Simulation summary

Sr6Au2O [P21/c] / DFT-HSE06 / computed energy band gap: 0.00 eV
Li2PO2N [Cmc21, orthorhombic] / DFT-HSE06 / computed energy band gap: 7.57 eV
C32H32N6O2 [P-1, triclinic] / DFT-HSE06 / computed energy band gap: 3.55 eV
PdFeSbO6 [P-31c, trigonal] / DFT-HSE06 / computed energy band gap: 2.76 eV
Tl2MoO2F4 [Ama2] / DFT-r2SCAN / computed energy band gap: 3.37 eV
PdNi3K2F12 [R-3m, rhombohedral] / DFT-HSE06 / computed energy band gap: 1.99 eV
CsLaPdO3 [C2/m] / DFT-HSE06 / computed energy band gap: 2.11 eV
Sc2ErK3Te6 [C2/m, monoclinic] / DFT-HSE06 (remark: 4f levels left out) / computed energy band gap: 1.67 eV
C10H12CdN10O12 [P-1, triclinic] / DFT-HSE06 / computed energy band gap: 4.58 eV
ordered BaGe0.5Si1.5 [Fmmm, orthorhombic] / DFT-r2SCAN / computed energy band gap: 0.00 eV
Tl3PaV2Se6 [C2/m] / DFT-HSE06 / computed energy band gap: 1.37 eV
TiVS2 [Pmma] / DFT-r2SCAN / computed energy band gap: 0.00 eV
RhSb3S8 [R-3m, rhombohedral] / DFT-HSE06 / computed energy band gap: 0.00 eV
CuRh2F11 [Iba2] / DFT-HSE06 / computed energy band gap: 0.55 eV
Nb5Se8 [P63/mmc, hexagonal] / DFT-HSE06 / computed energy band gap: 0.00 eV
PuCd2Ag3O6 [C2/m, monoclinic] / r2SCAN+U / computed energy band gap: 1.14 eV
La2S6O21 [P-1, triclinic] / DFT-HSE06 / computed energy band gap: 7.33 eV
PaScK2S4 [P2/m, monoclinic] / DFT-HSE06 / computed energy band gap: 0.00 eV
Ta2CaRa3O9 [P-3m1, trigonal] / DFT-r2SCAN / computed energy band gap: 3.91 eV
potassium ferrite (KFeO2) [Pbca, orthorhombic] / DFT-HSE06 / computed energy band gap: 4.73 eV
Sn2Te3 [Pnma, orthorhombic] / DFT-HSE06 / computed energy band gap: 0.44 eV
C10H12O3N2 [P1, triclinic] / DFT-HSE06 / computed energy band gap: 6.13 eV
Hf7B4C4 [Immm, orthorhombic] / DFT-r2SCAN / computed energy band gap: 0.00 eV
Pa2YNa3Se6 [C2/m, monoclinic] / r2SCAN+rVV10 / computed energy band gap: 0.00 eV
PuCoPb2O8 [P2/m, monoclinic] / DFT-HSE06 / computed energy band gap: 2.41 eV
Zn2Pd4Y3 [C2/m, monoclinic] / DFT-r2SCAN / computed energy band gap: 0.00 eV
C19H17ClO [P21, monoclinic] / r2SCAN+rVV10 / computed energy band gap: 3.36 eV
TiAg2Rb2Se4 [C222, orthorhombic] / DFT-HSE06 / computed energy band gap: 2.11 eV
KTaS4 [C2/c] / DFT-HSE06 / computed energy band gap: 1.68 eV
In5AgSr2 [Cmcm, orthorhombic] / DFT-r2SCAN / computed energy band gap: 0.00 eV
yttrium oxyorthogermanate (Y2GeO5) [C2/c, monoclinic] / GW (G0W0@r2SCAN) / computed energy band gap: 6.60 eV
CuNpO2(TeO3)2 [P-1] / DFT-HSE06 / computed energy band gap: 2.84 eV